First-principles data

Crystal	Symmetry	System	Theory	Ionization energy [eV]
At3CsK2	P-3m1, No. 164	(10-10)-oriented surface, 9.0 Å film	r²SCAN	4.67
KTlSe3	Cmc21	(110) surface, 6.0 Å film	WC	4.18
In4AlP2Sb3	C2	(100) surface, 4.9 Å film	PBEsol+D3	4.37
cesium potassium silver antimonide (CsKAgSb)	Ama2, No. 40	(1 1 0)-oriented surface, 12.8 Å film	MS-B86bl	2.48
potassium iridium sulfide (KIrS2)	P-3m1, No. 164	(11-20)-oriented surface, 7.3 Å film	PBEsol	3.55
SiN2	Pa-3	(110) surface, 4.7 Å film	LDA	5.49
SnZnGe2O6	C2/c	(010) surface, 10.2 Å film	vdW-DF-C09	6.05
potassium lithium palladium chloride (KLiPdCl6)	P312, No. 149	(11-20)-oriented surface, 6.3 Å film	rSCAN	7.47